DFT results

With r2SCAN+rVV10, we obtain for the 57Fe Mössbauer spectrum of C2H9ClFeN3O3S (P-1) an isomer shift against α-iron (Fe) of -0.18 mm/s, a quadrupole splitting (Fe) of 0.80 mm/s, a field gradient Vzz (Fe) of 4.53 ×10²¹ V/m² and a field gradient's asymmetry (Fe) of 0.63.
Calculations on the 57Fe Mössbauer spectrum of Fe1 H6 Sr2 (Fm-3m) with r2SCAN yield an isomer shift against α-iron (Fe) of 0.07 mm/s and a quadrupole splitting (Fe) of 0.00 mm/s.
With r2SCAN+rVV10, we obtain for the 57Fe Mössbauer spectrum of Bi1 Fe1 La2 Y1 (P4/mmm) an isomer shift against α-iron (Fe) of -0.36 mm/s, a quadrupole splitting (Fe) of -1.61 mm/s, a field gradient Vzz (Fe) of -9.66 ×10²¹ V/m² and a field gradient's asymmetry (Fe) of 0.00.
With r2SCAN, we obtain for the 57Fe Mössbauer spectrum of Fe2 Si1 Ti1 (Fm-3m) an isomer shift against α-iron (Fe) of 0.11 mm/s and a quadrupole splitting (Fe) of 0.00 mm/s.
Calculations on the 57Fe Mössbauer spectrum of C16H14FeN2O4S (P-1) with r2SCAN+rVV10 yield an isomer shift against α-iron (Fe) of -0.16 mm/s, a quadrupole splitting (Fe) of 0.60 mm/s, a field gradient Vzz (Fe) of 3.19 ×10²¹ V/m² and a field gradient's asymmetry (Fe) of 0.91.
Calculations on the 57Fe Mössbauer spectrum of C6 Fe1 K1 N3 O3 (R-3) with r2SCAN+rVV10 yield an isomer shift against α-iron (Fe) of -0.31 mm/s, a quadrupole splitting (Fe) of -0.13 mm/s, a field gradient Vzz (Fe) of -0.79 ×10²¹ V/m² and a field gradient's asymmetry (Fe) of 0.00.
With r2SCAN, we obtain for the 57Fe Mössbauer spectrum of C6 Cs2 Fe1 N6 Yb1 (Fm-3m) an isomer shift against α-iron (Fe) of -0.20 mm/s and a quadrupole splitting (Fe) of 0.00 mm/s.
With r2SCAN+rVV10, we obtain for the 57Fe Mössbauer spectrum of HgFeBr4 (P-42c) an isomer shift against α-iron (Fe) of 0.75 mm/s, a quadrupole splitting (Fe) of 3.07 mm/s, a field gradient Vzz (Fe) of 16.3 ×10²¹ V/m², a field gradient's asymmetry (Fe) of 0.93 and a spin moment in atomic sphere (Fe) of 3.48 μB.